DFT results

When interstitial H in amorphous SnO2 (Fermi level at the conduction band minimum, against ½H2) is calculated with HSE (remark: a learned potential made the glass; not checked against measurements), the standard deviation over samples of the formation energy at the most stable site (charge +1) is 0.12 eV and the standard deviation over samples of the formation energy at the most stable site (charge -1, counting only the hydride at -1) is 0.23 eV.
We ran r²SCAN on oxygen vacancy in amorphous mixed Ga–Zn oxide, metal ratio Ga:Zn = 1:5 (Fermi level at the conduction band minimum, against ½O2) (remark: a learned potential made the glass; not checked against measurements) and found that its standard deviation over samples of the formation energy at the most stable site (charge +2) is 0.32 eV.